Calculated properties

clean (0001) surface of cobalt, surface Co atom (bonded to 9 Co, and to Al of the adsorbate; 0.2 Å above the adsorbate-free surface's top heavy atom; one of 2 alike) beside the adsorbed product of the step AlHMe2 → AlMe2* + H*, 1.19 nm⁻² coverage by r2SCAN+rVV10 (remark: the product may have lower forms) -> minimum bond distance r_min(Co–Co) 2.47 Å, maximum Co–Co bond length 2.52 Å, length of the Co-Al bond to the adsorbed species 2.48 Å